With rev-vdW-DF2, we obtain for Ir(cod)Cp adsorbed on Ir(211) precovered with 5.5 H per nm² (1.82 nm² cell, cod: 1,5-cyclooctadiene) (remark: this method missed its lab check on clean surfaces) a formation energy (against Ir(cod)Cp(g)) of -2.39 eV and an adsorption energy difference from the bare surface (positive if weaker) of 1.60 eV.
Calculations on an extra He atom in amorphous Ti35Si22N43 (in one cell, at the highest saddle of the easiest endless path, with nearby atoms Ti 1.93, Ti 2.21, N 2.25 Å away, without zero-point energy) with PBEsol on rescaled r2SCAN geometries (remark: not checked against measurements; a lowest site has an imaginary mode, so a lower one may exist; for H in metallic glasses such barriers are mostly above the measured ones; a learned potential made the glass) yield a diffusion activation energy of 2.39 eV.
With rev-vdW-DF2, we obtain for Si-terminated ZrSi2(021) with one Si atom in the surface plane replaced by Ti (cell axes ordered c < a < b) (remark: magnetic, but relaxed without spin) a signed vertical distance of Ti above the clean slab's top atoms of 0.31 angstrom, a Ti displacement from the ideal lattice site of 0.42 angstrom, a distance from the titanium atom to its nearest silicon neighbor of 2.52 angstrom, a distance from the titanium atom to its nearest zirconium neighbor of 2.91 angstrom, a Ti Bader charge of 0.45 e and a largest atomic displacement in the host lattice of 0.18 angstrom.
Calculations on a surface O atom (bonded to H and Si, and to Al of the adsorbate; 0.1 Å below the adsorbate-free surface's top heavy atom) beside the adsorbed product of the step O-AlMe2* + N2O → O-AlMe(OMe)* + N2 (earlier: AlMe3 monomer binds at O-H and loses Me as CH4) on α-cristobalite SiO2(101) with 4.9 single silanols per nm² (coverage 0.61 per nm²) with PBEsol ΔSCF on r2SCAN+rVV10 geometries (remark: its lab check passed, but had no case like this; the product may have lower forms) yield an O 1s binding energy (referenced to the vacuum level of the adsorbate-free surface, calibrated to one measured line) of 539.95 eV and an O 1s core-level shift with respect to the substrate line of 2.01 eV.
Calculations on an N atom (bonded to 2 C and Ti, and to Mo of the surface; one of 2 alike) of intact adsorbed Ti(NMe2)4 on O(2×1)/Mo(110) with threefold-hollow adsorption at θ_O = 0.5 (areal coverage of 0.89 per square nanometer) with r2SCAN+rVV10 (remark: at best metastable, as a reacted form is lower) yield a length of the N–C bond of 1.47 angstrom, a length of the N–Ti bond of 2.25 angstrom, a length of the N-Mo bond to the substrate of 2.35 angstrom and a height above the topmost non-hydrogen atom of the adsorbate-free surface of 1.3 angstrom.
With HSE06-D3(BJ)//r2SCAN+rVV10, we obtain for the reaction O-H* + SiH(NMe2)3 → O-SiH(NMe2)2* + HNMe2 (first ligand exchange) on hydroxylated monoclinic HfO2(001), with 7.6 bridging OH per nm² (1.06 nm² cell) (remark: r2SCAN+rVV10 missed its lab check on barriers; the path ends above the lowest product, and the step's own rise may be far lower) an overall ΔE‡ including the desorption step (greatest rise from any state to any that follows it) of 1.27 eV.
Calculations on an ordered alloy formed by replacing 1 out of every 16 Ru atoms with Cd in ruthenium [P6_3/mmc, No. 194] (P-6m2 Ru15Cd cell, zero net charge, [0001] tensile loading, transverse and shear stresses relaxed) with DFT (r2SCAN) (remark: run without spin, though a magnetic state lies lower at the highest stress) yield a stored elastic energy at 1% elongation of 1.9 meV atom⁻¹, a stored elastic energy at 2.5% elongation of 12.0 meV atom⁻¹, a stored elastic energy at 5% elongation of 45.1 meV atom⁻¹, a stored elastic energy at 7.5% elongation of 94.1 meV atom⁻¹, a stored elastic energy at 10% elongation of 151.5 meV atom⁻¹ and a stored elastic energy at 12.5% elongation of 211.6 meV atom⁻¹.
Calculations on the mean spectrum of 8 random O atoms in amorphous indium-zinc oxide (1:2 In:Zn) (non-defective cell, melt-quench realization 7, spectrum broadened by 1 eV, photon energies calibrated using the experimental ZnO peak) with LAK with a full core hole on r2SCAN geometries (remark: not checked against measurements; a learned potential made the glass) yield an oxygen K-edge photoabsorption cross section at peak 1 of 2 of 0.91 Mb and an O K-edge XAS peak cross-section (peak 2 of 2) of 0.76 Mb.
With ωB97M-V//r2SCAN+rVV10, we obtain for the reaction Pb* + F* + C2H6(g) → Pb(C2H5)* + HF(g) at a top Pb atom (originally bonded to 7 F) on PbF2 (β polymorph), (111) surface (1.35 nm² supercell) (remark: not checked against measurements; may include a rearrangement of the surface) an energy change on ligand uptake of 2.25 eV.
Calculations on F randomly substituted for Ru in ruthenium aluminide [Pm-3m, No. 221] (12% of Ru sites, equivalent to 6.1 per 100 total lattice sites) with DFT-PBEsol (remark: many defects may have changed form on relaxing; not fully relaxed) yield a typical F–F NN distance of 3.73 angstrom, a typical distance d(F–Ru) to the closest Ru atom of 2.39 angstrom, a typical distance d(F–Al) to the closest Al atom of 1.94 angstrom, a typical Ru–Ru NN distance of 2.93 angstrom, a typical distance d(Ru–Al) to the closest Al atom of 2.54 angstrom and a typical Al–Al NN distance of 2.91 angstrom.
With r2SCAN+rVV10, we obtain for an F atom (in CF; bonded to C) of reacted CF2 (split into CHFO (with OH from the slab, on Zr) and F (on Zr)) on OH-terminated m-ZrO2(-111) (4.5 bridging OH nm⁻²) (areal coverage of 0.75 per square nanometer) (remark: other products may be lower) a length of the F–C bond of 1.32 angstrom and a height above the topmost non-hydrogen atom of the adsorbate-free surface of 1.5 angstrom.
Calculations on the band of the Si-H stretch of SiH bonded to three Si (the higher in wavenumber of 2 such; one mode per cell) at the reacting site after the step Si-H* + Hf(MeCp)2Me(OMe) → Si-Hf(MeCp)2(OMe)* + CH4 on Si(100)-(2×1), with one H on each dimer atom (1.2 nm² cell) with DFT-PBEsol (remark: not checked against measurements; the product may have lower forms; rough, from few k-points) yield a total in-plane IR intensity per cell (both components added) of 12 km/mol.
With r2SCAN+rVV10, we obtain for the etch step (*N)2(*NH)SiCl + HF(g) + H2O(g) → (*N)2(*NH)SiF + HCl(g) + H2O(g) (HF replacing Cl, with H2O as the proton's relay) on β-Si3N4(0001) surface with 6.0 Cl atoms and 6.0 NH groups per nm² (cell area 1.50 nm²) a ZPE(TS) − ZPE(adsorbed reactant) of 0.01 eV, a zero-point correction to the barrier measured from the separated reactants of 0.18 eV, a zero-point correction ΔE_ZPE to the adsorption energy of the co-adsorbed reactant pair of 0.17 eV and a ΔE_ZPE (separated reactants → separated products) of -0.03 eV.
With harmonic transition-state theory on RPBE//rev-vdW-DF2, we obtain for the reaction Al(CH3)3* → Al(CH3)2* + CH3* on Al/Ni-terminated NiAl(110) precovered with 1.2 dmap per nm² (1.64 nm² cell, dmap: 1-dimethylamino-2-propoxide) (remark: the layer rearranges into a lower form than its reference; counts from the reactant's rearranged layer; the top may be too high, as its layer is in a higher form than the reactant's; the search may have missed a lower arrangement of the layer; may be too fast, as any rise to the separated fragments isn't counted) a log10(k_1/s⁻¹), forward step, T = 200 °C of 5.2, a log10(k_1/s⁻¹), forward step, T = 300 °C of 6.6 and a log10(k_1/s⁻¹), forward step, T = 400 °C of 7.5.
Calculations on V_O + 2 N (replacing 2 O beside the vacancy) near the a-InGaZnO4/a-SiO2 interface (model no. 2) (1.3 angstroms inside the InGaZnO4 (amorphous) from interface 2) with HISS (remark: one site in one model; shallow levels aren't counted; the defect moves or rebonds away from this site; includes a wider rearrangement of the stack; a more oxidized form may be more stable) yield a stable charge state q at E_F = E_V (amorphous InGaZnO4) of 6 e.
With DD-PBE0 on HSE06 geometries, we obtain for substitutional Be on the Ga site complexed with interstitial F in gallium nitride (charge -1, spin 1/2, about Cs symmetry, nucleus: Ga with 4 N at 1.87 to 1.96 Å, 1.87 Å from the atom with the most spin) (remark: the isotropic part lacks core polarization) an A_iso(⁶⁹Ga) of -96.4 MHz and a ⁶⁹Ga anisotropic hyperfine parameter b (A∥ = a + 2b) of 1.40 MHz.
Calculations on Mo(CO)6 adsorbed on (112)-oriented, Si-terminated tetragonal MoSi2 after prior adsorption of 6.1 Cl atoms/nm² (supercell area of 1.65 nm²) with RPBE//rev-vdW-DF2 (remark: the same calculation in rev-vdW-DF2 missed its lab check on clean surfaces; the surface itself rearranges; an adsorbed state may be short-lived; the search may have missed a lower arrangement of the layer; may include a further rebuilding of the surface; it binds differently on the clean surface) yield an adsorption energy difference from the bare surface (positive if weaker) of -0.69 eV.
With RPBE + Boltzmann transport, we obtain for MoPt2-type Pt2W (remark: the same calculation in r2SCAN missed its lab check) an EMFP at 295 K, ∥ a (ρλ product / phonon-limited resistivity) of 5.32 nm, a b-axis electron mean free path at 295 K, ρλ/ρ_ph of 5.46 nm, a phonon-limited electron mean free path at 295 K along the c axis, calculated as ρλ divided by the phonon-limited resistivity of 5.02 nm, an a-axis electron mean free path at 295 K (current-weighted average) of 7.00 nm, a current-weighted electron MFP along b at 295 K of 5.81 nm and a c-axis electron mean free path at 295 K (current-weighted average) of 5.73 nm.
With hybrid DFT (HSE06), we obtain for substitutional Ge on the Ga site complexed with an O self-interstitial in monoclinic gallium oxide (charge 0, spin 1/2, on the Ga site with 4 O at a mean 1.84 Å, about C1 symmetry, nucleus: O with 1 Ge at 1.80 Å and 2 Ga at 1.92 to 1.94 Å, 2.47 Å from the atom with the most spin) (remark: this charge is never the stable one) a ¹⁷O isotropic hyperfine coupling constant of -9.79 MHz, an axial component of the ¹⁷O hyperfine tensor, (A∥ − A_iso)/2 of -5.18 MHz, a ¹⁷O quadrupolar coupling constant C_Q of 6.46 MHz, a nuclear quadrupole coupling asymmetry η of 0.56, a spin density integrated over the atom's Voronoi cell of 0.026 electrons and a spin-up minus spin-down s occupation in the atom's PAW sphere of 0.001 electrons.
With DFT (r2SCAN), we obtain for wurtzite GaN with 4.17% Li and 8.33% Ti on the cation sublattice (fully relaxed, one Ga42Ti4Li2N48 SQS, uniform switching through the layered hexagonal (P6_3/mmc) structure) (remark: not checked against measurements) an energy barrier for polarization reversal of 382.5 meV per formula unit, an energy offset of the reversed-polarization state from the starting state, without dopant migration of -5.0 meV per formula unit and a P_sp (half the switching charge along c) of 131.4 μC/cm².
With rev-vdW-DF2, we obtain for *CH2 → *CH + *H on the Si/Ti-terminated Ti5Si3(0001) facet (remark: not checked against measurements; the program warned about an electronic state) a reaction energy E_rxn, non-interacting separate adsorbates of -0.99 eV.
Calculations on an In atom (bonded to 5 O; to 6 O without the defect; 2.40 Å from the defect) at an O vacancy (charge +2; the missing O was bonded to 2 In, 1 Ga and 1 Zn; nearest metals Zn at 2.3 Å, Ga at 2.3 Å, In at 2.4 Å, In at 2.4 Å and Zn at 3.7 Å) in non-crystalline InGaZnO4 formed by cooling at 3 kelvin per picosecond with DFT (r2SCAN) (remark: not checked against measurements; a learned potential made the glass; without the cell's charged background, about 0.2 eV higher per unit of positive charge; with the core hole its sign may differ) yield an initial-state contribution to the In 1s binding energy shift from the average over In atoms in the defect-free film of -0.13 eV and a change in the atom's initial-state In 1s binding energy on introducing the defect of 0.15 eV.
Calculations on a bilayer of GaSe-type Ga2SSe (Se-Ga-Ga-S from the bottom) on ZrS2 in AbC AccA stacking (stacking listed bottom to top, anions in uppercase, layers strained to a common in-plane lattice constant) with rev-vdW-DF2 (remark: not checked against measurements; sensitive to the choice of valence shells) yield an interlayer distance between facing atomic planes of 3.066 angstrom.
With DFT (r2SCAN), we obtain for near-interface regular Al–O bond, a-Al2O3 on a-Si3N4 (1.1 Å into the amorphous Al2O3 from interface 1, total charge 0, reaction: Al-O + H2 → Al-H + H-O) (remark: one path at one site in one model; not checked against measurements) an energy change from the isolated neutral site and gaseous H2 to the initial state of 0.53 eV, an energy of the transition state with respect to the neutral site plus free H2 of 2.08 eV and a FS energy referenced to the separated reactants, neutral site and gas-phase H2 of 1.61 eV.